a-InGaZnO (In:Ga:Zn = 1:4:1), In atom (bonded to 5 O; to 6 O without the defect; 3.95 Å from the defect) at an O vacancy holding one H (charge +1; as H on metal; the missing O was bonded to 1 In and 2 Ga; nearest metals Zn at 2.0 Å, In at 2.3 Å, Ga at 2.7 Å, Ga at 3.1 Å and Ga at 3.4 Å)
functional: DFT-r2SCAN
remark: such values missed their lab check, which had only other elements; a learned potential made the glass; includes a lasting rearrangement of the glass
¹¹⁵In nuclear quadrupole coupling constant (C_Q): -335 MHz
EFG asymmetry parameter η: 0.52

diamond cubic Si [Fd3̄m], complex of a substitutional N dopant and a F interstitial defect (N_Si–Fᵢ), charge 0, atom: N with 3 Si at 1.82 to 1.84 Å and 1 F at 2.34 Å, part of the defect
functional: HSE06 ΔSCF on r²SCAN geometries
remark: such values missed their lab check; one k-point can split like atoms by about 0.3 eV
N 1s core-level shift with respect to N_Si in the -1 charge state: 0.29 eV

bare RuAl (110) substrate, surface Ru atom (bonded to 6 Al and 4 Ru, and to O of the adsorbate; level with the adsorbate-free surface's top heavy atom) beside reacted Si(OEt)4 (split into C6H15O3Si (on Al and Ru) and C2H5O (on Al and Ru)), at a coverage of 1.00/nm²
functional: PBEsol ΔSCF on r²SCAN+rVV10 geometries
remark: its lab check passed, but had no case like this; its calibration, in a metal, may not carry over; other products may be lower
BE(Ru 3d5/2) relative to the Fermi edge with single-line experimental calibration: 278.77 eV

the gas-phase dissociative ionization e⁻ + SiMeI → SiI⁺ + CH3 + 2 e⁻
functional: CCSD(T)//ωB97X-D3(BJ)
remark: not checked against measurements
E_th (thermochemical, 0 K): 10.17 eV